Computed values

| Crystal | Space group | Method | Result |
|---|---|---|---|
| Rb2TeS2 | Cmc21, orthorhombic | r2SCAN+rVV10 | change of the mean refractive index with pressure 94.45 10⁻³ per GPa; largest stress-optic coefficient 86.7 per TPa; largest acousto-optic figure of merit for longitudinal sound 327.34 10⁻¹⁵ s³/kg; largest Brillouin figure n⁷p²/ρv 8073.3 10⁻⁹ m² s/kg |
| Zn4Be3Si3O13 | P-43n | DFT (r2SCAN) | change of the mean refractive index with pressure -0.36 10⁻³ per GPa; largest stress-optic coefficient 4.19 per TPa; largest acousto-optic figure of merit for longitudinal sound 0.31 10⁻¹⁵ s³/kg; largest Brillouin figure n⁷p²/ρv 2.4 10⁻⁹ m² s/kg |
| Hg2GaCl5 | P2/c, monoclinic | r2SCAN+rVV10 | change of the mean refractive index with pressure 96.58 10⁻³ per GPa; largest stress-optic coefficient 68.3 per TPa; largest acousto-optic figure of merit for longitudinal sound 193.20 10⁻¹⁵ s³/kg; largest Brillouin figure n⁷p²/ρv 1366 10⁻⁹ m² s/kg |
| KCu3S2 | R-3m | r2SCAN+rVV10 | change of the mean refractive index with pressure 62.57 10⁻³ per GPa; largest stress-optic coefficient 28.98 per TPa; largest acousto-optic figure of merit for longitudinal sound 132.98 10⁻¹⁵ s³/kg; largest Brillouin figure n⁷p²/ρv 3186 10⁻⁹ m² s/kg |
| NaCuInAlTe4 | I-4 | r2SCAN+rVV10 | change of the mean refractive index with pressure -11.26 10⁻³ per GPa; largest stress-optic coefficient 73.4 per TPa; largest acousto-optic figure of merit for longitudinal sound 51.44 10⁻¹⁵ s³/kg; largest Brillouin figure n⁷p²/ρv 247.2 10⁻⁹ m² s/kg |
| K3TeSeSBr | Pm, monoclinic | DFT (r2SCAN) | change of the mean refractive index with pressure 47.65 10⁻³ per GPa; largest acousto-optic figure of merit for longitudinal sound 122.77 10⁻¹⁵ s³/kg; largest Brillouin figure n⁷p²/ρv 1360.9 10⁻⁹ m² s/kg |
| InV3O9 | C2/m, monoclinic | r2SCAN+rVV10 | change of the mean refractive index with pressure 10.58 10⁻³ per GPa; largest stress-optic coefficient 17.97 per TPa; largest acousto-optic figure of merit for longitudinal sound 23.90 10⁻¹⁵ s³/kg; largest Brillouin figure n⁷p²/ρv 1549 10⁻⁹ m² s/kg |
| CsRbIn2O3 | P213, cubic | DFT (r2SCAN) | change of the mean refractive index with pressure -4.90 10⁻³ per GPa; largest stress-optic coefficient 19.11 per TPa; largest acousto-optic figure of merit for longitudinal sound 7.64 10⁻¹⁵ s³/kg; largest Brillouin figure n⁷p²/ρv 7.0 10⁻⁹ m² s/kg |
| InAlP2 | I-42d, tetragonal | r2SCAN+rVV10 | change of the mean refractive index with pressure -7.08 10⁻³ per GPa; largest stress-optic coefficient 21.3 per TPa; largest acousto-optic figure of merit for longitudinal sound 10.57 10⁻¹⁵ s³/kg; largest Brillouin figure n⁷p²/ρv 33.0 10⁻⁹ m² s/kg |
| CdSn2TeO8 | C2/c, monoclinic | DFT (r2SCAN) | change of the mean refractive index with pressure -5.16 10⁻³ per GPa; largest stress-optic coefficient 5.62 per TPa; largest acousto-optic figure of merit for longitudinal sound 3.47 10⁻¹⁵ s³/kg; largest Brillouin figure n⁷p²/ρv 167.7 10⁻⁹ m² s/kg |
| KNaCu6S4 | P-3m1, trigonal | r2SCAN+rVV10 | change of the mean refractive index with pressure 66.49 10⁻³ per GPa; largest stress-optic coefficient 52.99 per TPa; largest acousto-optic figure of merit for longitudinal sound 189.19 10⁻¹⁵ s³/kg; largest Brillouin figure n⁷p²/ρv 3205 10⁻⁹ m² s/kg |
| Ti(TeO3)2 | P21, monoclinic | r2SCAN+rVV10 | change of the mean refractive index with pressure 34.33 10⁻³ per GPa; largest stress-optic coefficient 30.83 per TPa; largest acousto-optic figure of merit for longitudinal sound 89.10 10⁻¹⁵ s³/kg; largest Brillouin figure n⁷p²/ρv 1433.4 10⁻⁹ m² s/kg |
| MgZn7Te8 | F-43m, cubic | r2SCAN+rVV10 | change of the mean refractive index with pressure -3.10 10⁻³ per GPa; largest stress-optic coefficient 31.69 per TPa; largest acousto-optic figure of merit for longitudinal sound 9.50 10⁻¹⁵ s³/kg; largest Brillouin figure n⁷p²/ρv 25.0 10⁻⁹ m² s/kg |
| TlNbO2F2 | Pc, monoclinic | DFT (r2SCAN) | change of the mean refractive index with pressure 23.11 10⁻³ per GPa; largest stress-optic coefficient 137.52 per TPa; largest acousto-optic figure of merit for longitudinal sound 90.08 10⁻¹⁵ s³/kg; largest Brillouin figure n⁷p²/ρv 950.6 10⁻⁹ m² s/kg |
| CsGeH3 | R3m, rhombohedral | r2SCAN+rVV10 | change of the mean refractive index with pressure 94.24 10⁻³ per GPa; largest stress-optic coefficient 21.3 per TPa; largest acousto-optic figure of merit for longitudinal sound 205.73 10⁻¹⁵ s³/kg; largest Brillouin figure n⁷p²/ρv 1704.1 10⁻⁹ m² s/kg |
| MgP2 | Pna21 | r2SCAN+rVV10 | change of the mean refractive index with pressure 6.28 10⁻³ per GPa; largest stress-optic coefficient 27.72 per TPa; largest acousto-optic figure of merit for longitudinal sound 6.62 10⁻¹⁵ s³/kg; largest Brillouin figure n⁷p²/ρv 659 10⁻⁹ m² s/kg |